First-principles data

Task: estimate the r2SCAN result for PdSi3P4 [I-42m] (remark: signs depend on the cell's orientation).
Answer: electronic term of the EO tensor element r41 0.30 pm/V and electronic term of the EO tensor element r63 0.32 pm/V

Task: estimate the r2SCAN result for Y4C3 [I-43d] (remark: signs depend on the cell's orientation).
Answer: electronic term of the EO tensor element r41 -2.06 pm/V

Q: What does r2SCAN and r2SCAN+rVV10 give for CuAlGeTe4 [I-4] (remark: signs depend on the cell's orientation)?
A: The electronic term of the EO tensor element r63 is 7.02 pm/V, the electronic term of the EO tensor element r41 is 7.24 pm/V, the electronic term of the EO tensor element r51 is 2.29 pm/V and the electronic term of the EO tensor element r13 is 2.22 pm/V.

Q: What does r2SCAN and r2SCAN+rVV10 give for Zn3In2Se6 [R3] (remark: signs depend on the cell's orientation)?
A: The electronic term of the EO tensor element r33 is -4.42 pm/V, the electronic term of the EO tensor element r13 is 1.25 pm/V, the electronic term of the EO tensor element r51 is 1.25 pm/V, the electronic term of the EO tensor element r11 is -0.46 pm/V, the electronic term of the EO tensor element r41 is 0.00 pm/V and the electronic term of the EO tensor element r22 is 0.03 pm/V.

Task: estimate the r2SCAN result for K3LiP2O7 [C2221] (remark: signs depend on the cell's orientation).
Answer: electronic term of the EO tensor element r41 -0.03 pm/V, electronic term of the EO tensor element r52 -0.03 pm/V and electronic term of the EO tensor element r63 -0.03 pm/V

Q: What does r2SCAN and r2SCAN+rVV10 give for InAlAs2 [R3m] (remark: signs depend on the cell's orientation)?
A: The electronic term of the EO tensor element r33 is -3.42 pm/V, the electronic term of the EO tensor element r22 is 1.91 pm/V, the electronic term of the EO tensor element r51 is 0.92 pm/V and the electronic term of the EO tensor element r13 is 0.93 pm/V.

Q: What does r2SCAN give for CaMg2Al2N4 [Cm] (remark: signs depend on the cell's orientation)?
A: The electronic term of the EO tensor element r33 is -1.22 pm/V, the electronic term of the EO tensor element r51 is -0.61 pm/V, the electronic term of the EO tensor element r42 is 0.85 pm/V, the electronic term of the EO tensor element r13 is -0.61 pm/V, the electronic term of the EO tensor element r23 is 0.88 pm/V and the electronic term of the EO tensor element r11 is 0.10 pm/V.

Task: estimate the r2SCAN result for CdBeSe2 [Pmn21] (remark: signs depend on the cell's orientation).
Answer: electronic term of the EO tensor element r23 -1.67 pm/V, electronic term of the EO tensor element r42 -1.78 pm/V, electronic term of the EO tensor element r51 1.20 pm/V, electronic term of the EO tensor element r13 1.23 pm/V and electronic term of the EO tensor element r33 -0.28 pm/V